Simulation summary

At the r²SCAN level, neutral antisite Ge on the Sc sublattice (GeSc) in Ge3HfPd3Sc2 (No. 38) (supercell size: 36 atoms) shows a mean outward shift of the defect site's first shell of neighbours of 0.016 Å and a largest shift of a host atom of 0.615 Å.

According to r²SCAN, a neutral Al vacancy (next to 4 Sb) in Al5PSb4 (I-4) (40-atom cell) has a mean outward shift of the defect site's first shell of neighbours of -0.252 Å and a largest shift of a host atom of 0.266 Å.

At the r²SCAN level, a neutral Sn vacancy in HfSn2GeO8 (Cmmm) (24-atom cell) shows a mean outward shift of the defect site's first shell of neighbours of 0.121 Å and a largest shift of a host atom of 0.748 Å.

According to r2SCAN+rVV10, neutral antisite Te on the S sublattice (TeS) (site 2 of 4) in Pb6S4SeTe (No. 8) (supercell size: 36 atoms) has a mean outward shift of the defect site's first shell of neighbours of 0.161 Å and a largest shift of a host atom of 0.264 Å.

At the r²SCAN level, a neutral La-site vacancy (VLa) in La2MgMoO6 (No. 148) (supercell size: 30 atoms) shows a mean outward shift of the defect site's first shell of neighbours of 0.208 Å and a largest shift of a host atom of 0.231 Å.

At the r²SCAN level, neutral antisite Cu on the Ni sublattice (CuNi) in CuNi (No. 194) (supercell size: 36 atoms) shows a mean outward shift of the defect site's first shell of neighbours of 0.011 Å and a largest shift of a host atom of 0.015 Å.

According to r²SCAN, a neutral N-site vacancy (VN) (next to 1 Al and 5 Sc) in ordered Sc0.8Al0.2N (No. 87) (supercell size: 30 atoms) has a mean outward shift of the defect site's first shell of neighbours of 0.073 Å and a largest shift of a host atom of 0.113 Å.

At the r²SCAN level, a neutral K-on-Rb antisite defect (site 1 of 3) in Rb$_3$KAg$_2$P$_2$ (No. 6) (calculated in a cell of 32 atoms) shows a mean outward shift of the defect site's first shell of neighbours of -0.017 Å and a largest shift of a host atom of 0.096 Å.

According to r²SCAN, a neutral Ge vacancy (6-fold site) in SrNiGe3 (I4mm) (25-atom cell) has a mean outward shift of the defect site's first shell of neighbours of 0.204 Å and a largest shift of a host atom of 0.206 Å.

According to r²SCAN, a neutral Sr vacancy in Sr2CuO2Cl2 (I4/mmm) (35-atom cell) has a mean outward shift of the defect site's first shell of neighbours of 0.157 Å and a largest shift of a host atom of 0.166 Å.

According to HSE, a neutral P-on-As antisite in Ga4PAs2Sb (P-42m) (32-atom cell) has a mean outward shift of the defect site's first shell of neighbours of -0.067 Å and a largest shift of a host atom of 0.067 Å.

According to GGA-PBEsol, neutral antisite Si on the Ni sublattice (SiNi) (next to 12 Ni, 1 Si and 1 Y) in Ni11SiY (No. 12) (supercell size: 26 atoms) has a mean outward shift of the defect site's first shell of neighbours of -0.001 Å and a largest shift of a host atom of 0.149 Å.

According to rVV10, a neutral S vacancy (next to 2 Sn and 1 V) in VSnPtS6 (Cm) (27-atom cell) has a mean outward shift of the defect site's first shell of neighbours of 0.214 Å and a largest shift of a host atom of 0.554 Å.

According to r²SCAN, neutral antisite Rh on the Mo sublattice (RhMo) (site 3 of 3) in Mo3Rh5 (No. 38) (supercell size: 32 atoms) has a mean outward shift of the defect site's first shell of neighbours of -0.006 Å and a largest shift of a host atom of 0.052 Å.

According to r²SCAN, a neutral N-site vacancy (VN) (site 3 of 4) in C4N4TaZr7 (No. 6) (supercell size: 32 atoms) has a mean outward shift of the defect site's first shell of neighbours of 0.080 Å and a largest shift of a host atom of 0.148 Å.

According to r²SCAN, neutral antisite Ga on the Li sublattice (GaLi) in GaLiO8Rh4 (No. 216) (supercell size: 56 atoms) has a mean outward shift of the defect site's first shell of neighbours of -0.125 Å and a largest shift of a host atom of 0.125 Å.